Computed values

Within Stillinger-Weber (force field), HgCdSTe (No. 160) is found to have a G_Hill of 20.70 GPa, a Young's modulus (Voigt–Reuss–Hill average) of 54.72 GPa, an elastic constant C11 of 79.94 GPa, an elastic constant C12 of 38.38 GPa, an elastic constant C13 of 34.39 GPa and an elastic constant C33 of 85.67 GPa. Ta6ON5 (No. 139) was studied in r2SCAN, where its D_calc equals 12.87 g/cm3, its average nearest-neighbour interatomic distance equals 2.089 Å, its a-axis length equals 6.052 Å, its cell parameter along the c axis equals 8.252 Å and its mean distance between the tantalum site and the 4 closest atoms equals 2.114 Å. Within PBEsol, Li4In2Al2Se3S5 (P1) (-0.5% biaxial strain in the (100) plane) is found to have a mean atomic volume of 22.0 Å^3/atom. Y2OsPt3Si4 (No. 115) was studied in PBEsol, where its theoretical band-gap energy equals 0.00 eV. Within PBEsol, Ti2CrCoPt2Al2 (No. 99) is found to have a theoretical band-gap energy of 0.00 eV. SrGa2As2 (No. 194) was studied in PBEsol, where its formation energy equals -0.63 eV per atom. Y4Hf3Zr3O18 (Cm) was studied in GW (G0W0 from r2SCAN), where its theoretical Eg (direct) equals 4.484 eV. Within PET-OMat-S (machine-learned potential), HFeOSe (Pm) (-3% biaxial strain in the (010) plane) (remark: doubtful: it relaxed to a cell whose proportions differ from the given one's by over 8%) is found to have a mean atomic volume of 14.5 Å^3/atom. In2Ga2GeO8 (C2/m) (-3% biaxial strain in the (001) plane, other dimensions held) was studied in MACE-MPA-0 (machine-learned potential), where its strain energy equals 24.48 meV/atom and its mean in-plane stress σ∥ (positive = tensile) equals -10.53 GPa. Within RPA@r2SCAN, YC (No. 187) is found to have a formation energy of 0.25 eV per atom. SrCuSeF (No. 129) was studied in r2SCAN (remark: doubtful), where its hole conductivity effective mass (directional harmonic mean) equals 0.772 m₀. HfZr6In (No. 65) (Cmmm order) was studied in PET-OMat-S (machine-learned potential), where its formation energy equals -0.09 eV per atom. Within r2SCAN, Al4ZrTi2O12 (No. 148) (+3% uniaxial strain along [11-20], other dimensions held) (remark: doubtful) is found to have an electron effective mass m* of 2.72 m₀. VPdSi (No. 62) was studied in PBEsol+SOC, where its density of electronic states g(E) within roughly 0.4 eV on either side of the Fermi level equals 0.850 states/eV per atom, its maximum atom-resolved spin moment equals 0.481 Bohr magnetons and its maximum magnitude of the site-projected orbital moment equals 0.003 Bohr magnetons. Within r2SCAN, Ca2VO4 (I-42d) (spins alternating (001) planes) is found to have a mean atomic volume of 15.0 Å^3/atom. WV4 (I4/m) was studied in MACE-MPA-0 (machine-learned potential), where its G_Hill equals 51.67 GPa, its Young's modulus (Voigt–Reuss–Hill average) equals 143.4 GPa, its elastic constant C11 equals 294.9 GPa, its elastic constant C12 equals 187.2 GPa, its elastic constant C13 equals 153.3 GPa and its elastic constant C33 equals 333.2 GPa. Within r2SCAN, MnRh2Ga (Fm-3m) (spins up-up-down-down) is found to have a magnetic moment of 0.00 μ_B/atom. W8Pt (No. 139) was studied in PBEsol, where its mean atomic volume equals 15.7 Å^3/atom. Within DSH, CsPbInCl6 (No. 149) is found to have a theoretical band-gap energy of 6.38 eV. Within HSE06, Au2Mo2O7 (P-1) (on the lattice of Ag2Mo2O7) (remark: doubtful: a control may not isolate what it is meant to, or may not be quite as described) is found to have a theoretical Eg (direct) of 2.452 eV. Within CHGNet 0.3.0 (machine-learned potential), L10 NiFe (+2.25% uniaxial strain along [110]) is found to have a lowest q = 0 optical phonon frequency ν_opt (minus sign if imaginary) of 128.2 1/cm. Within GAM, MgHgSn2As4 (I-4) is found to have a G_Hill of 22.29 GPa, a Young's modulus (Voigt–Reuss–Hill average) of 56.15 GPa, an elastic constant C11 of 59.08 GPa, an elastic constant C12 of 28.64 GPa, an elastic constant C13 of 29.10 GPa and an elastic constant C33 of 58.07 GPa. SrCuS2 (No. 123) was studied in SevenNet-0 (machine-learned potential) (remark: without LO-TO splitting), where its ω_max(Γ) equals 236 1/cm. HfSnPt2S8 (No. 10) (on the lattice of HfSnPt2Se8) was studied in r2SCAN+rVV10, where its average nearest-neighbour interatomic distance equals 2.463 Å and its mean distance between the sulfur site and the 3 closest atoms equals 2.519 Å.